Q: What does B3LYP-D4/C-PCM give for the first transition state in the aqueous cleavage of the Ge-O bond of Ge(OH)3-OSiH3 (a cluster model of SiGe's oxide) by HF (2 further explicit waters, etchant at 1 mol/L, associative path; at this point: Ge-F forms and H transfer)?
A: The Ge–O_LG distance (LG: leaving group) is 1.786 Å, the modulus of the imaginary frequency ω$_{i}$ is 153 cm⁻¹, the bond-forming Ge–F distance is 2.401 Å and the angle between the incoming and leaving groups at the reaction center is 176 degrees.

Q: What does B3LYP-D4/C-PCM give for the third intermediate in the aqueous cleavage of the Ge-O bond of Ge(OH)3-OH by water (3 further explicit waters, in pure water, associative path; at this point: adduct)?
A: The Ge–O_LG distance (LG: leaving group) is 2.193 Å.